Simulation summary

[GAM] Al3 Ir6 Nb2 Si1 in #107: formation energy from the elements = -0.85 eV per atom
[SevenNet-l3i5 (machine-learned potential)] H4 Pd1 Rb2 in #139: formation energy from the elements = -0.28 eV per atom
[SevenNet-0 (machine-learned potential)] Al3 Fe1 Sc4 in #123: formation energy from the elements = -0.43 eV per atom
[hybrid DFT (HSE06)] Nb2 Ti1 in #139 (remark: doubtful: it includes the strain energy of another functional's geometry): formation energy from the elements = 0.09 eV per atom
[hybrid DFT (HSE06)] Ag2 Ca1 In1 in #194 (remark: doubtful: it includes the strain energy of another functional's geometry): formation energy from the elements = -0.31 eV per atom
[rVV10] Hf3 S2 Se1 Te3 in #146, two-dimensional structure, 1 layer: formation energy from the elements = -1.04 eV per atom
[DFT (PBEsol)] B4 Hf1 Nb2 in #71: formation energy from the elements = -0.94 eV per atom
[rev-vdW-DF2] Fe1 O6 Pb2 Sn1 in #146 (remark: doubtful: it includes the strain energy of another functional's geometry): formation energy from the elements = -1.42 eV per atom
[hybrid DFT (HSE06)] ordered W0.8Mo0.2Si2 in #12 (remark: doubtful: it includes the strain energy of another functional's geometry): formation energy from the elements = -0.41 eV per atom
[DFT (PBEsol)] Ag2 Ge1 Mg1 O4 in #82: formation energy from the elements = -1.33 eV per atom
[DFT (r2SCAN)] Sc6Ir3RhCu2 in Cm: formation energy from the elements = -0.86 eV per atom
[OFR2] Fe1 O1 Se1 in #14 (remark: doubtful: it includes the strain energy of another functional's geometry): formation energy from the elements = -0.63 eV per atom
[r2SCAN+SOC] MgPtIn in I4mm: formation energy from the elements = -0.56 eV per atom
[DFT (r2SCAN)] Au2 Bi1 Y2 in #127: formation energy from the elements = -0.90 eV per atom
[r2SCAN+D3(BJ)] As1 P3 in #8: formation energy from the elements = 0.06 eV per atom
[DFT (r2SCAN)] Ag2 As4 La4 O1 S1 in #8: formation energy from the elements = -1.63 eV per atom
[PET-OMat-S (machine-learned potential)] B1 Mg2 Pd2 Pt4 in #139: formation energy from the elements = -0.68 eV per atom
[vdW-DF3-opt1] Br6 Ge1 Pb1 Sn1 in #149: formation energy from the elements = -1.00 eV per atom
[DFT (PBEsol)] As1 Au2 Rb1 S4 in #23: formation energy from the elements = -0.34 eV per atom
[hybrid DFT (HSE06)] Ag1 Au3 Sb1 in #15: formation energy from the elements = 0.02 eV per atom
[optB88-vdW] CdTiN2 in Pna21 (remark: doubtful: it includes the strain energy of another functional's geometry): formation energy from the elements = -1.12 eV per atom
[hybrid DFT (HSE06)] Cr1 Pd4 in #87 (remark: not the ground state; doubtful: it includes the strain energy of another functional's geometry): formation energy from the elements = -0.20 eV per atom
[rev-vdW-DF2] ordered SnS0.5Se1.5 in #2, two-dimensional structure, 1 layer: formation energy from the elements = -0.30 eV per atom
[DFT (PBEsol)] Pd1 Ru4 Ti5 in #123: formation energy from the elements = -0.69 eV per atom
[hybrid DFT (HSE06)] Pt2Ni5 in C2/m (remark: doubtful: it includes the strain energy of another functional's geometry): formation energy from the elements = -0.23 eV per atom
[BLYP] Zr3Ti3CoSeS in P-6 (remark: doubtful: it includes the strain energy of another functional's geometry): formation energy from the elements = -0.69 eV per atom
[MACE-MPA-0+D3(BJ) (machine-learned potential)] chalcopyrite BeSiAs2: formation energy from the elements = -0.19 eV per atom
[hybrid DFT (HSE06)] Hg4 Pb1 Se5 in #44: formation energy from the elements = -0.32 eV per atom
[MACE-MPA-0 (machine-learned potential)] Al1 B7 N4 P4 in #8, two-dimensional structure, 1 layer (remark: doubtful: it includes the strain energy of another functional's geometry): formation energy from the elements = -0.31 eV per atom
[r2SCAN+rVV10+SOC] S6 Sn1 Ta1 Ti1 in #8, two-dimensional structure, 1 layer: formation energy from the elements = -1.05 eV per atom
[DFT (PBEsol)] Ba4Si2Te7S in Pm: formation energy from the elements = -1.14 eV per atom
[DFT (PBEsol)] Ba2 Eu1 O6 Re1 in #225 (remark: not the ground state): formation energy from the elements = -2.62 eV per atom